Simulation summary

| Compound | Space group | Theory | Result |
|---|---|---|---|
| Zn₈Au₂Rh | No. 12 | DFT-r2SCAN | PDOS(EF) of rhodium 4d orbitals per eV per atom of Rh 0.46; PDOS(EF) of gold 5d orbitals per eV per atom of Au 0.060; PDOS(EF) of zinc 3d orbitals per eV per atom of Zn 0.007 |
| Ca6MgAu2 | Immm | DFT-r2SCAN | PDOS(EF) of calcium 3d orbitals per eV per atom of Ca 0.64; PDOS(EF) of gold 5d orbitals per eV per atom of Au 0.035 |
| Nb4Rh | Fmmm | DFT-r2SCAN | PDOS(EF) of niobium 4d orbitals per eV per atom of Nb 0.98; PDOS(EF) of rhodium 4d orbitals per eV per atom of Rh 0.87 |
| AlAu₃ | No. 59 | DFT-r2SCAN | PDOS(EF) of gold 5d orbitals per eV per atom of Au 0.089; PDOS(EF) of aluminum 3p orbitals per eV per atom of Al 0.37 |
| Ga₂AuCs | No. 63 | DFT-r2SCAN | PDOS(EF) of gold 5d orbitals per eV per atom of Au 0.12; PDOS(EF) of gallium 4s orbitals per eV per atom of Ga 0.088; PDOS(EF) of gallium 4p orbitals per eV per atom of Ga 0.68 |
| AlMn₄Hf | No. 216 | DFT-r2SCAN | PDOS(EF) of hafnium 5d orbitals per eV per atom of Hf 0.46; PDOS(EF) of manganese 3d orbitals per eV per atom of Mn 0.59; PDOS(EF) of aluminum 3p orbitals per eV per atom of Al 0.28 |
| Zn₇Mg₂Ca₃ | No. 166 | DFT-r2SCAN | PDOS(EF) of calcium 3d orbitals per eV per atom of Ca 0.65; PDOS(EF) of zinc 3d orbitals per eV per atom of Zn 0.007 |
| Zn₂Ir₃Sr | No. 191 | DFT-r2SCAN | PDOS(EF) of strontium 4d orbitals per eV per atom of Sr 0.13; PDOS(EF) of iridium 5d orbitals per eV per atom of Ir 1.53; PDOS(EF) of zinc 3d orbitals per eV per atom of Zn 0.036 |
| YScIr2Ga4 | Amm2 | DFT-r2SCAN | PDOS(EF) of yttrium 4d orbitals per eV per atom of Y 0.71; PDOS(EF) of scandium 3d orbitals per eV per atom of Sc 0.87; PDOS(EF) of iridium 5d orbitals per eV per atom of Ir 0.53; PDOS(EF) of gallium 4s orbitals per eV per atom of Ga 0.040; PDOS(EF) of gallium 4p orbitals per eV per atom of Ga 0.39 |
| BaIrSn2Ge | I4mm | DFT-r2SCAN | PDOS(EF) of barium 5d orbitals per eV per atom of Ba 0.28; PDOS(EF) of iridium 5d orbitals per eV per atom of Ir 0.42; PDOS(EF) of tin 5s orbitals per eV per atom of Sn 0.073; PDOS(EF) of tin 5p orbitals per eV per atom of Sn 0.33; PDOS(EF) of germanium 4s orbitals per eV per atom of Ge 0.032; PDOS(EF) of germanium 4p orbitals per eV per atom of Ge 0.35 |
| Al₁₂Ir₆Ca | No. 166 | DFT-r2SCAN | PDOS(EF) of calcium 3d orbitals per eV per atom of Ca 0.26; PDOS(EF) of iridium 5d orbitals per eV per atom of Ir 0.27; PDOS(EF) of aluminum 3p orbitals per eV per atom of Al 0.27 |
| CoNi₂Te₃ | No. 11 | r2SCAN+rVV10 | PDOS(EF) of nickel 3d orbitals per eV per atom of Ni 0.52; PDOS(EF) of cobalt 3d orbitals per eV per atom of Co 0.50; PDOS(EF) of tellurium 5s orbitals per eV per atom of Te 0.010; PDOS(EF) of tellurium 5p orbitals per eV per atom of Te 0.42 |
| ZnAuPdNi | No. 216 | DFT-r2SCAN | PDOS(EF) of nickel 3d orbitals per eV per atom of Ni 1.04; PDOS(EF) of palladium 4d orbitals per eV per atom of Pd 0.29; PDOS(EF) of gold 5d orbitals per eV per atom of Au 0.10; PDOS(EF) of zinc 3d orbitals per eV per atom of Zn 0.006 |
| Ag₅Ba₆Ge | No. 71 | DFT-r2SCAN | PDOS(EF) of barium 5d orbitals per eV per atom of Ba 0.99; PDOS(EF) of silver 4d orbitals per eV per atom of Ag 0.027; PDOS(EF) of germanium 4s orbitals per eV per atom of Ge 0.022; PDOS(EF) of germanium 4p orbitals per eV per atom of Ge 0.50 |
| ZnIrHf₂ | No. 11 | DFT-r2SCAN | PDOS(EF) of hafnium 5d orbitals per eV per atom of Hf 0.55; PDOS(EF) of iridium 5d orbitals per eV per atom of Ir 0.17; PDOS(EF) of zinc 3d orbitals per eV per atom of Zn 0.015 |
| Ta₃SnSe₆ | No. 193 | DFT-r2SCAN | PDOS(EF) of tin 5s orbitals per eV per atom of Sn 0.011; PDOS(EF) of tin 5p orbitals per eV per atom of Sn 0.13; PDOS(EF) of tantalum 5d orbitals per eV per atom of Ta 0.76; PDOS(EF) of selenium 4p orbitals per eV per atom of Se 0.072 |